NH2 adsorbed on aminated monoclinic HfO2(001), with 3.8 bridging NH2 and 3.8 bridging OH per nm², molecularly adsorbed at 0.95 per nm² | r²SCAN+rVV10 (remark: the surface is metastable, as it has a lower form) | shortest bond from adsorbate N to surface Hf: 2.25 Å | largest change in N-H bond length on adsorption: -0.010 Å